Relaxed structures from a DFT study of interstitial H at the Ga core of the Lomer edge dislocation in GaAs (F-43m)

They can include metastable forms and reference structures, such as a clean host or a free molecule. Learned potentials proposed many of the starting structures, and made any amorphous part.

The defect in the dipole's cell (As280Ga280H, charge +1), relaxed in r2SCAN:
561
Lattice="19.9079 -20.1493 -2.0116 19.9108 20.1493 1.9971 0 0 16.0337" pbc="T T T"
Ga 19.931 -18.012 -0.003
As 22.028 -16.566 0.003
As 18.066 -16.513 -0.007
Ga 24.434 -12.272 -0.002
Ga 20.441 -12.245 -0.006
Ga 16.544 -12.139 -0.006
Ga 12.631 -11.977 -0.005
As 26.516 -10.875 -0.007
As 18.532 -10.753 -0.007
As 22.454 -10.809 -0.009
As 10.616 -10.672 -0.004
As 14.638 -10.676 -0.006
Ga 8.636 -6.677 -0.003
Ga 12.598 -6.672 -0.006
Ga 16.498 -6.563 -0.007
Ga 20.369 -6.474 -0.008
Ga 24.377 -6.464 -0.009
Ga 28.466 -6.374 -0.009
Ga 32.577 -6.377 -0.01
As 10.614 -5.359 -0.005
As 6.728 -5.227 -0.001
As 14.504 -5.223 -0.006
As 18.356 -5.038 -0.008
As 22.318 -5.026 -0.009
As 26.356 -4.973 -0.01
As 34.687 -4.979 -0.011
As 30.522 -4.853 -0.011
Ga 9.396 -1.236 -0.002
Ga 11.833 -1.235 -0.005
Ga 1.455 -0.823 0.029
Ga 5.568 -0.844 -0.017
Ga 15.688 -0.826 -0.005
Ga 19.697 -0.744 -0.007
Ga 23.729 -0.698 -0.009
Ga 37.292 -0.714 -0.012
Ga 27.817 -0.62 -0.01
Ga 33.215 -0.625 -0.012
As 3.605 0.586 0.092
As 19.549 -19.409 2.001
Ga 18.288 -15.094 1.998
Ga 22.257 -15.131 2.005
As 20.325 -13.67 1.997
As 24.348 -13.733 1.996
As 16.475 -13.518 1.998
Ga 18.53 -9.358 1.997
Ga 22.455 -9.362 1.996
Ga 26.5 -9.384 1.996
Ga 30.531 -9.388 2.001
Ga 10.617 -9.331 2
Ga 14.626 -9.33 1.998
As 8.607 -8.016 2.002
As 12.624 -8.014 1.999
As 16.578 -7.932 1.998
As 20.471 -7.899 1.996
As 24.463 -7.925 1.995
As 28.512 -7.871 1.995
Ga 10.616 -4.027 1.999
Ga 6.85 -3.868 2.003
Ga 14.388 -3.862 1.998
Ga 18.164 -3.626 1.997
Ga 22.132 -3.595 1.995
Ga 26.219 -3.517 1.994
Ga 34.817 -3.524 1.993
Ga 30.517 -3.36 1.994
As 8.79 -2.508 2.002
As 12.44 -2.51 1.998
As 5.127 -2.213 2.004
As 16.114 -2.216 1.998
As 20.051 -2.149 1.997
As 24.059 -2.117 1.995
As 36.979 -2.127 1.994
As 28.221 -2.022 1.994
As 32.818 -2.026 1.993
Ga 8.203 1.916 2.005
Ga 13.068 1.905 2
Ga 4.042 2.12 2.023
Ga 17.188 2.096 1.997
Ga 21.196 2.145 1.996
Ga 25.131 2.206 1.996
Ga 35.913 2.203 1.991
Ga 28.791 2.683 1.994
Ga 32.256 2.682 1.992
As 10.625 3.108 2.005
As 6.251 3.47 2.003
As 15.001 3.468 2
As 19.102 3.584 1.997
As 23.071 3.637 1.996
As 26.77 3.934 1.994
As 34.279 3.933 1.992
As 30.525 4.279 1.993
Ga 12.641 7.723 2.005
Ga 8.625 7.758 2.026
Ga 16.715 7.865 2
Ga 20.706 7.898 1.997
Ga 24.599 8.007 1.995
Ga 28.513 8.171 1.994
As 10.635 9.264 2.01
As 14.635 9.265 2
As 18.692 9.335 1.999
As 22.612 9.395 1.996
As 26.505 9.471 1.995
Ga 24.646 13.58 1.995
Ga 16.753 13.669 2
Ga 20.769 13.666 1.999
As 18.812 15.106 2.001
As 22.785 15.104 1.999
Ga 19.946 -18.002 4.001
As 22.044 -16.567 4
As 18.07 -16.512 4.001
Ga 24.433 -12.274 3.999
Ga 20.438 -12.244 4
Ga 16.543 -12.139 4.002
Ga 12.631 -11.977 4.003
As 26.512 -10.879 3.998
As 18.53 -10.752 4.002
As 22.452 -10.81 3.999
As 10.616 -10.672 4.004
As 14.637 -10.676 4.002
Ga 8.636 -6.675 4.006
Ga 12.599 -6.672 4.003
Ga 16.498 -6.563 4.002
Ga 20.369 -6.474 4
Ga 24.377 -6.464 3.999
Ga 28.466 -6.373 3.998
Ga 32.581 -6.372 3.997
As 10.615 -5.358 4.004
As 6.729 -5.225 4.007
As 14.504 -5.223 4.003
As 18.356 -5.038 4.001
As 22.318 -5.026 4
As 26.356 -4.972 3.998
As 34.691 -4.976 3.997
As 30.523 -4.853 3.997
Ga 9.405 -1.236 4.005
Ga 11.839 -1.238 4.004
Ga 5.565 -0.82 4.008
Ga 15.685 -0.825 4.002
Ga 1.533 -0.746 4.012
Ga 19.696 -0.744 4.001
Ga 23.729 -0.698 3.999
Ga 37.313 -0.704 3.995
Ga 27.818 -0.619 3.998
Ga 33.224 -0.622 3.996
As 7.757 0.535 4.006
As 13.487 0.527 4.004
As 3.682 0.691 4.01
As 17.559 0.694 4.001
As 21.589 0.745 4
As 25.624 0.817 4
As 35.425 0.816 3.995
As 29.282 1.345 3.998
As 31.768 1.345 3.997
Ga 10.621 4.639 4.008
Ga 6.405 4.919 4.012
Ga 14.836 4.91 4.004
Ga 18.888 5.006 4.001
Ga 22.854 5.052 4
Ga 26.681 5.306 3.998
Ga 34.371 5.307 3.996
Ga 30.527 5.579 3.997
As 8.586 6.221 4.006
As 12.655 6.214 4.005
As 16.798 6.411 4.003
As 20.816 6.475 4.001
As 24.666 6.63 3.999
As 28.517 6.838 3.998
As 32.536 6.839 3.996
Ga 14.64 10.754 4.006
Ga 18.688 10.779 4.003
Ga 22.614 10.786 4
Ga 26.518 10.815 3.999
As 16.676 12.214 4.005
As 20.672 12.246 4.003
As 24.565 12.215 4
As 12.634 12.279 4.008
Ga 18.984 16.526 4.012
Ga 22.984 16.517 4.001
As 21.066 17.96 4.033
As 19.548 -19.409 6.002
Ga 18.288 -15.094 6.003
Ga 22.257 -15.131 5.995
As 20.325 -13.67 6.004
As 24.348 -13.733 6.002
As 16.475 -13.518 6.006
Ga 18.53 -9.358 6.006
Ga 22.455 -9.362 6.002
Ga 26.5 -9.384 6
Ga 30.53 -9.389 5.994
Ga 10.618 -9.33 6.008
Ga 14.627 -9.33 6.007
As 8.608 -8.016 6.009
As 12.624 -8.013 6.008
As 16.578 -7.931 6.007
As 20.471 -7.899 6.005
As 24.464 -7.925 6.002
As 28.512 -7.871 6
Ga 10.617 -4.027 6.009
Ga 6.849 -3.862 6.009
Ga 14.39 -3.864 6.008
Ga 18.164 -3.626 6.005
Ga 22.132 -3.595 6.004
Ga 26.22 -3.517 6.002
Ga 34.823 -3.522 6.001
Ga 30.519 -3.359 6.001
As 8.793 -2.508 6.008
As 12.443 -2.512 6.009
As 5.123 -2.211 6.011
As 16.114 -2.216 6.006
As 20.051 -2.148 6.005
As 24.059 -2.117 6.004
As 36.987 -2.122 5.999
As 28.222 -2.022 6.002
As 32.823 -2.024 6
Ga 8.195 1.917 6.01
Ga 13.06 1.909 6.007
Ga 4.059 2.104 6.012
Ga 17.185 2.097 6.005
Ga 21.195 2.145 6.004
Ga 25.131 2.206 6.004
Ga 35.919 2.205 5.998
Ga 28.793 2.683 6.002
Ga 32.258 2.682 6.001
As 10.62 3.109 6.008
As 6.246 3.47 6.01
As 14.998 3.468 6.007
As 19.101 3.583 6.006
As 23.07 3.636 6.005
As 26.771 3.933 6.002
As 34.281 3.933 6
As 30.526 4.279 6.001
Ga 8.602 7.726 6.009
Ga 12.634 7.72 6.008
Ga 16.712 7.864 6.007
Ga 20.705 7.897 6.005
Ga 24.599 8.006 6.003
Ga 28.513 8.171 6.002
As 10.619 9.247 6.009
As 14.63 9.262 6.007
As 18.69 9.334 6.007
As 22.612 9.394 6.004
As 26.505 9.47 6.003
Ga 24.648 13.581 6.005
Ga 16.756 13.671 6.011
Ga 20.775 13.669 6.006
As 18.815 15.106 6.015
As 22.79 15.108 6.006
Ga 19.931 -18.012 8.005
As 22.028 -16.566 7.996
As 18.065 -16.512 8.008
Ga 24.434 -12.272 8
Ga 20.44 -12.245 8.007
Ga 16.544 -12.139 8.01
Ga 12.631 -11.977 8.011
As 26.516 -10.876 8.004
As 18.532 -10.753 8.011
As 22.454 -10.809 8.007
As 10.616 -10.672 8.012
As 14.638 -10.676 8.011
Ga 8.636 -6.675 8.013
Ga 12.599 -6.672 8.012
Ga 16.499 -6.563 8.012
Ga 20.369 -6.475 8.008
Ga 24.378 -6.464 8.006
Ga 28.467 -6.374 8.004
Ga 32.578 -6.377 8.003
As 10.616 -5.358 8.013
As 6.729 -5.225 8.011
As 14.504 -5.223 8.013
As 18.357 -5.038 8.009
As 22.319 -5.026 8.008
As 26.356 -4.973 8.006
As 34.689 -4.979 8.003
As 30.523 -4.853 8.005
Ga 9.405 -1.236 8.012
Ga 11.839 -1.238 8.013
Ga 5.565 -0.82 8.014
Ga 15.685 -0.825 8.01
Ga 1.533 -0.746 8.011
Ga 19.696 -0.744 8.009
Ga 23.73 -0.698 8.008
Ga 37.313 -0.704 8.002
Ga 27.818 -0.619 8.006
Ga 33.224 -0.622 8.004
As 7.756 0.535 8.014
As 13.487 0.528 8.01
As 3.682 0.691 8.013
As 17.559 0.694 8.009
As 21.589 0.745 8.008
As 25.624 0.817 8.008
As 35.425 0.816 8.002
As 29.282 1.345 8.006
As 31.768 1.345 8.005
Ga 10.621 4.639 8.009
Ga 6.405 4.919 8.008
Ga 14.836 4.91 8.01
Ga 18.888 5.006 8.009
Ga 22.854 5.052 8.009
Ga 26.681 5.306 8.006
Ga 34.371 5.307 8.004
Ga 30.527 5.579 8.005
As 8.586 6.221 8.013
As 12.655 6.214 8.011
As 16.798 6.411 8.01
As 20.816 6.475 8.009
As 24.667 6.63 8.007
As 28.517 6.838 8.006
As 32.536 6.839 8.004
Ga 14.639 10.752 8.01
Ga 18.689 10.779 8.01
Ga 22.614 10.786 8.008
Ga 26.519 10.814 8.007
As 16.674 12.211 8.011
As 20.674 12.246 8.009
As 24.566 12.213 8.007
As 12.634 12.279 8.009
Ga 19.005 16.548 8.01
Ga 22.986 16.522 8.009
As 21.094 17.995 8.009
As 19.525 -19.421 10.005
Ga 18.29 -15.095 10.009
Ga 22.266 -15.134 9.978
As 20.333 -13.672 10.014
As 24.357 -13.729 10.012
As 16.477 -13.517 10.015
Ga 18.531 -9.359 10.015
Ga 22.457 -9.361 10.011
Ga 26.503 -9.384 10.007
Ga 30.53 -9.39 10.007
Ga 10.618 -9.331 10.017
Ga 14.627 -9.331 10.015
As 8.608 -8.016 10.017
As 12.624 -8.014 10.016
As 16.579 -7.932 10.016
As 20.472 -7.899 10.013
As 24.465 -7.925 10.011
As 28.513 -7.87 10.009
Ga 10.616 -4.027 10.018
Ga 6.85 -3.868 10.016
Ga 14.388 -3.862 10.017
Ga 18.164 -3.626 10.013
Ga 22.132 -3.595 10.012
Ga 26.22 -3.518 10.01
Ga 34.816 -3.526 10.007
Ga 30.517 -3.361 10.009
As 8.79 -2.508 10.015
As 12.44 -2.51 10.019
As 5.127 -2.213 10.018
As 16.114 -2.216 10.014
As 20.051 -2.149 10.013
As 24.06 -2.117 10.012
As 36.978 -2.128 10.003
As 28.222 -2.022 10.01
As 32.818 -2.026 10.007
Ga 8.203 1.915 10.016
Ga 13.068 1.905 10.014
Ga 4.041 2.119 10
Ga 17.188 2.096 10.013
Ga 21.196 2.145 10.013
Ga 25.131 2.205 10.012
Ga 35.913 2.203 10.006
Ga 28.791 2.683 10.009
Ga 32.256 2.682 10.009
As 10.625 3.108 10.013
As 6.251 3.469 10.017
As 15.001 3.468 10.014
As 19.102 3.583 10.014
As 23.071 3.636 10.013
As 26.77 3.934 10.01
As 34.279 3.934 10.008
As 30.525 4.279 10.01
Ga 12.641 7.722 10.011
Ga 8.625 7.757 9.992
Ga 16.715 7.864 10.014
Ga 20.706 7.897 10.013
Ga 24.599 8.006 10.011
Ga 28.513 8.171 10.01
As 10.635 9.263 10.008
As 14.635 9.264 10.015
As 18.692 9.335 10.014
As 22.613 9.394 10.012
As 26.505 9.47 10.011
Ga 24.648 13.581 10.01
Ga 16.755 13.67 10.012
Ga 20.775 13.669 10.013
As 18.815 15.106 10.005
As 22.79 15.108 10.011
As 3.605 0.586 11.932
Ga 6.472 5.011 11.934
Ga 19.869 -18.028 12.018
As 18.034 -16.505 12.017
As 21.961 -16.522 12.017
Ga 24.441 -12.268 12.016
Ga 20.445 -12.245 12.017
Ga 16.546 -12.14 12.019
Ga 12.632 -11.977 12.02
As 26.518 -10.873 12.015
As 18.534 -10.755 12.018
As 22.457 -10.809 12.016
As 10.617 -10.672 12.021
As 14.639 -10.677 12.019
Ga 8.636 -6.677 12.021
Ga 12.598 -6.672 12.02
Ga 16.499 -6.563 12.019
Ga 20.369 -6.474 12.017
Ga 24.378 -6.465 12.015
Ga 28.467 -6.374 12.014
Ga 32.577 -6.377 12.013
As 10.614 -5.359 12.021
As 6.728 -5.227 12.02
As 14.504 -5.223 12.021
As 18.357 -5.038 12.018
As 22.319 -5.026 12.016
As 26.356 -4.973 12.015
As 34.687 -4.979 12.012
As 30.522 -4.854 12.013
Ga 9.395 -1.236 12.018
Ga 11.833 -1.235 12.023
Ga 1.455 -0.823 11.995
Ga 5.568 -0.845 12.039
Ga 15.688 -0.826 12.017
Ga 19.697 -0.744 12.017
Ga 23.729 -0.698 12.016
Ga 37.292 -0.714 12.009
Ga 27.817 -0.62 12.015
Ga 33.215 -0.625 12.012
As 13.491 0.524 12.018
As 7.753 0.55 12.031
As 17.561 0.693 12.017
As 21.589 0.744 12.017
As 25.624 0.817 12.017
As 35.411 0.813 12.008
As 29.278 1.345 12.014
As 31.763 1.345 12.013
Ga 10.647 4.642 12.005
Ga 14.846 4.909 12.018
Ga 18.892 5.006 12.018
Ga 22.855 5.052 12.017
Ga 26.682 5.306 12.015
Ga 34.372 5.307 12.012
Ga 30.527 5.579 12.013
As 12.668 6.219 12.019
As 8.638 6.269 11.996
As 16.804 6.413 12.019
As 20.818 6.476 12.018
As 24.667 6.631 12.016
As 28.518 6.838 12.015
As 32.537 6.839 12.013
Ga 14.641 10.753 12.019
Ga 18.688 10.778 12.018
Ga 22.614 10.786 12.016
Ga 26.518 10.815 12.015
As 16.676 12.214 12.017
As 20.672 12.246 12.016
As 24.565 12.214 12.015
As 12.633 12.277 12.019
Ga 18.984 16.526 12.008
Ga 22.984 16.517 12.017
As 21.066 17.959 11.985
As 19.525 -19.421 14.03
Ga 18.29 -15.095 14.026
As 20.333 -13.672 14.02
As 24.357 -13.729 14.02
As 16.477 -13.518 14.024
Ga 18.532 -9.359 14.022
Ga 22.457 -9.361 14.021
Ga 26.503 -9.384 14.022
Ga 30.529 -9.39 14.021
Ga 10.617 -9.331 14.025
Ga 14.627 -9.331 14.023
As 8.607 -8.017 14.026
As 12.624 -8.014 14.024
As 16.579 -7.932 14.023
As 20.472 -7.899 14.021
As 24.465 -7.925 14.02
As 28.513 -7.87 14.019
Ga 10.614 -4.027 14.025
Ga 6.852 -3.873 14.026
Ga 14.387 -3.862 14.024
Ga 18.163 -3.626 14.022
Ga 22.132 -3.595 14.021
Ga 26.219 -3.518 14.019
Ga 34.813 -3.528 14.017
Ga 30.516 -3.361 14.018
As 8.787 -2.507 14.025
As 12.438 -2.511 14.025
As 5.114 -2.231 14.028
As 16.113 -2.216 14.023
As 20.051 -2.149 14.022
As 24.059 -2.117 14.02
As 36.974 -2.129 14.016
As 28.221 -2.022 14.019
As 32.816 -2.027 14.017
Ga 3.471 1.738 14.028
Ga 8.36 1.889 14.027
Ga 13.095 1.904 14.024
Ga 17.195 2.095 14.022
Ga 21.198 2.144 14.021
Ga 25.13 2.205 14.021
Ga 35.892 2.198 14.015
Ga 28.788 2.683 14.019
Ga 32.249 2.682 14.017
H 5.384 2.82 14.028
As 10.688 3.119 14.025
As 15.015 3.471 14.024
As 19.107 3.584 14.022
As 23.071 3.637 14.021
As 6.651 3.71 14.027
As 26.768 3.934 14.019
As 34.268 3.936 14.017
As 30.52 4.28 14.018
Ga 8.617 7.75 14.026
Ga 12.642 7.722 14.025
Ga 16.716 7.864 14.023
Ga 20.706 7.898 14.022
Ga 24.599 8.007 14.02
Ga 28.513 8.171 14.019
As 10.632 9.258 14.025
As 14.635 9.265 14.024
As 18.692 9.335 14.023
As 22.613 9.395 14.02
As 26.505 9.471 14.02
Ga 24.646 13.58 14.019
Ga 16.753 13.669 14.022
Ga 20.769 13.666 14.021
As 18.812 15.106 14.019
As 22.785 15.104 14.018
Ga 22.267 -15.134 14.056
As 13.491 0.524 16.03
As 7.753 0.55 16.023
As 17.561 0.693 16.027
As 21.589 0.744 16.026
As 25.624 0.817 16.025
As 35.411 0.813 16.022
As 29.278 1.345 16.023
As 31.763 1.345 16.022
Ga 10.648 4.642 16.046
Ga 14.846 4.909 16.03
Ga 18.892 5.006 16.027
Ga 22.855 5.052 16.026
Ga 26.682 5.307 16.024
Ga 34.372 5.307 16.022
Ga 30.527 5.579 16.023
As 12.669 6.219 16.031
As 16.804 6.413 16.028
As 20.818 6.476 16.026
As 24.667 6.631 16.024
As 28.518 6.838 16.023
As 32.537 6.839 16.022
Ga 14.64 10.753 16.029
Ga 18.688 10.779 16.028
Ga 22.613 10.786 16.025
Ga 26.517 10.814 16.024
As 16.675 12.214 16.028
As 20.671 12.246 16.026
As 24.565 12.214 16.024
As 12.633 12.278 16.03
Ga 18.981 16.525 16.027
Ga 22.968 16.505 16.026
As 21.062 17.963 16.026
Ga 6.472 5.011 16.119
As 8.639 6.269 16.056
